- low-density amorphous InGaZnO4 (4.75 g/cm³), H atom (neighbours Zn at 1.78 Å (which has 3 O); nearest O at 2.42 and 2.65 Å; H at 2.17 Å) with the most spin in its sphere at an O vacancy holding two H (charge +1; as two H on metals; the missing O was bonded to 1 In and 3 Zn; nearest metals Zn at 1.8 Å, In at 2.0 Å, Zn at 2.1 Å, Zn at 3.0 Å and Zn at 3.1 Å): LAK on r2SCAN geometries (remark: a learned potential made the glass; the structure isn't a minimum in HSE06; this form is never the stable one in HSE06) isotropic ¹H hyperfine coupling 1045 MHz, principal ¹H hyperfine value (smallest in size) 1042 MHz, principal ¹H hyperfine value (middle in size) 1044 MHz, principal ¹H hyperfine value (largest in size) 1049 MHz